When Sn3ZrS7Se (space group P3m1) (+2.25% shear strain between [11-20] and [1-100]) is calculated with r²SCAN+D3(BJ) (remark: without LO-TO splitting), the highest zone-center phonon is 357 cm-1.
When SrGeSSe (space group P4/mmm) is calculated with LDA, the lowest optical phonon at the zone centre (negative if imaginary) is -181.5 cm⁻¹.
We ran rVV10 on SnGe3O4 (space group P1) and found that its lowest optical phonon at the zone centre (negative if imaginary) is 88.24 cm⁻¹.
When SrAuP (space group P-6m2) is calculated with PBEsol, the volume is 22 Å³/atom.
When GaHg2CuTe3S (space group Cm) (+2.4% biaxial strain in the (001) plane) is calculated with HSE06, the calculated smallest direct gap is 0.701 eV, the energy relative to the unstrained cell is 5.155 meV/atom and the mean in-plane stress, positive in tension is 1.172 GPa.
When Hg4Pb2Se3S3 (space group P1) (+3% biaxial strain in the (001) plane) is calculated with r²SCAN+rVV10+SOC, the calculated band gap is 1.3 eV.
We ran PET-OMAD-S (machine-learned potential) on Pt4Ti4Ge3Si (space group Amm2) and found that its lowest optical phonon at the zone centre (negative if imaginary) is 76.06 cm⁻¹, its mean lattice thermal conductivity at 300 K is 18.82 W/(m K) and its mean lattice thermal conductivity at 300 K with a single isotope of each element is 19.13 W/(m K).
When Mg3Zn2S3Se2 (space group R3m) (at 3 GPa) is calculated with HSE06, the calculated band gap is 3.3 eV.
We ran LDA on SrGaB2S3O3 (space group P1) (remark: doubtful: the cell and its end members may not have kept one structure) and found that its energy of mixing from SrGaB2O6 and SrGaB2S6 in the R-3 structure is -64.89 meV/atom.
When Sn5GeSi3C3 (space group P31m) is calculated with PBEsol, the volume is 20 Å³/atom.
We ran BEEF-vdW on TiAuB (space group Cmcm) and found that its volume is 13 Å³/atom.
We ran r2SCAN on Mo3Co3Al2 (space group R32) (at 4 GPa) and found that its change in volume is -1.766 %.
We ran PBEsol on V3NbO10 (space group P1) and found that its mean distance from Nb to its nearest neighbour is 1.821 Å.
We ran BEEF-vdW on BiMgO3 (space group R-3) and found that its formation energy is -1.7 eV/atom.
When Sn2Ni (space group Fm-3m) is calculated with HSE06 (remark: doubtful: the k-mesh, or the interpolation on it, may be too coarse), the density of states within about 0.4 eV of the Fermi level is 0.377 states/eV per atom.
We ran HSE06 on GaInPAs (space group R3m) and found that its volume is 24 Å³/atom.
When MoV (space group Cmmm) (on the lattice of VAl) is calculated with LDA, the calculated band gap is 0.0 eV.
We ran WC on Y3Sc3CuSi2 (space group P-62m) and found that its formation energy is -0.5 eV/atom.
We ran PBEsol on Ca2MnNi2 (space group C2/m) and found that its density of states within about 0.4 eV of the Fermi level is 0.723 states/eV per atom, its shear modulus (Hill average) is 34.79 GPa, its Young's modulus (Hill average) is 88.43 GPa, its largest spin moment on one atom is 3.401 μB, its Poisson's ratio (Hill average) is 0.271 and its longitudinal speed of sound in a polycrystal is 4.948 km/s.
We ran r2SCAN on In2CuAuTe4 (space group I-42m) and found that its volume is 32 Å³/atom.
We ran HSE06 on RbKS (space group P63/mmc) and found that its formation energy is -1.0 eV/atom.
When ScYS2 (space group P4/mmm) is calculated with r2SCAN, the bulk modulus is 101 GPa.
When Sn2Ge2Te5Se3 (space group P1) is calculated with OFR2 (remark: doubtful: it includes the strain energy of another functional's geometry), the energy of mixing from SnGeSe4 and SnGeTe4 in the P-42c structure is 6.591 meV/atom.
We ran OFR2 on BiCo4In4Sb3 (space group P-43m) and found that its density of states within about 0.4 eV of the Fermi level is 0.782 states/eV per atom.